{"formula": "Mg4Zn3O7", "sg": "C2/m, monoclinic", "xc": "SevenNet-l3i5 (machine-learned potential)", "enthalpy of formation [eV/atom]": -2.10}
{"formula": "R-Nb2O5", "sg": "C2/m", "xc": "PBEsol", "enthalpy of formation [eV/atom]": -2.76, "experiment": "Nb2O5 (phase not stated): formation enthalpy -2.87 eV/atom (298 K)"}
{"formula": "ZrWTe8", "sg": "P422, tetragonal", "xc": "PET-OMat-S (machine-learned potential)", "enthalpy of formation [eV/atom]": -0.28}
{"formula": "FeTeS", "sg": "Pmn21", "xc": "PBE", "remark": "doubtful: it includes the strain energy of another functional's geometry", "enthalpy of formation [eV/atom]": -0.27}